First-principles data

## Th-Co-Au compound Th₂CoAu₃ [P6̄m2]
DFT (r2SCAN) results
ΔE_f: -0.51 eV/atom

## HfPtSi [Pnma]
vdW-DF2 results
remark: doubtful: it includes the strain energy of another functional's geometry
ΔE_f: -0.74 eV/atom

## tribarium silicate [I4/mcm]
DFT-PBE results
remark: doubtful: it includes the strain energy of another functional's geometry
ΔE_f: -2.86 eV/atom

## Al2 Ga1 In5 P6 Sb2 [Pm]
AM05 results
ΔE_f: -0.18 eV/atom

## PdPtTe₂ (palladium platinum telluride) [P3̄m1]
WC results
remark: doubtful: it includes the strain energy of another functional's geometry
ΔE_f: -0.32 eV/atom

## TaNbP₂ (tantalum niobium phosphide) [Pmm2]
DFT-PBE results
ΔE_f: -1.00 eV/atom

## HfZrTi2O8 [Pmmm]
DFT-PBE results
ΔE_f: -3.21 eV/atom

## tin dioxide [P3̄m1], nanosheet, 1-layer-thick film
PBE+rVV10L results
remark: doubtful: it includes the strain energy of another functional's geometry
ΔE_f: -1.57 eV/atom

## Zr₃Ru₃VSi₂ (zirconium ruthenium vanadium silicide) [P6̄2m]
DFT (r2SCAN) results
ΔE_f: -0.77 eV/atom

## Hf₂Ta₃C₅ (hafnium tantalum carbide) [R3̄m]
TPSS results
remark: doubtful: it includes the strain energy of another functional's geometry
ΔE_f: -0.91 eV/atom

## HfSnO4 [P21/m]
SCAN results
remark: doubtful: it includes the strain energy of another functional's geometry
ΔE_f: -2.83 eV/atom

## MoN [I4/mmm]
PET-MAD-S 1.6 (machine-learned potential) results
ΔE_f: -0.26 eV/atom
measured: MoN (phase not stated): formation enthalpy -70 kJ/mol

## InGaAl₁₀As₁₂ (indium gallium aluminum arsenide) [Amm2]
DFT-PBEsol results
ΔE_f: -0.40 eV/atom

## zinc-blende AlAs [F-43m]
LAK results
remark: doubtful: it includes the strain energy of another functional's geometry
ΔE_f: -0.59 eV/atom
measured: formation enthalpy -120 kJ/mol

## HfTiW2O8 [P1]
DFT (r2SCAN) results
ΔE_f: -2.67 eV/atom

## rock-salt silver chloride
DFT (LDA) results
remark: doubtful: it includes the strain energy of another functional's geometry
ΔE_f: -0.47 eV/atom
measured: formation enthalpy -127.1 kJ/mol, or -0.6587 eV/atom (298 K)

## HfSnTe4 [P2/m]
LAK results
remark: doubtful: it includes the strain energy of another functional's geometry
ΔE_f: -0.40 eV/atom

## SnGe2Sb6Te12, sheet
PET-OMat-S (machine-learned potential) results
ΔE_f: -0.14 eV/atom

## B1 In2 N3 [Cmc2₁]
DFT-PBE results
remark: doubtful: it includes the strain energy of another functional's geometry
ΔE_f: -0.08 eV/atom

## Mo-Pt-Ni compound MoPtNi [Imm2]
PET-OMat-S (machine-learned potential) results
ΔE_f: -0.26 eV/atom

## C1 Ge2 Si7 Sn2 [Cm]
DFT-PBE results
ΔE_f: 0.26 eV/atom

## Bi2 Nb1 O14 Sb1 Y4 [C2/m]
PW91 results
ΔE_f: -2.62 eV/atom

## Br1 I1 S2 Sb2 [Pmn2₁], nanosheet, 1-layer-thick film
PBE+D3(BJ) results
ΔE_f: -0.48 eV/atom

## MoW2O9 [Cmmm]
DFT (LDA) results
remark: doubtful: it includes the strain energy of another functional's geometry
ΔE_f: -2.34 eV/atom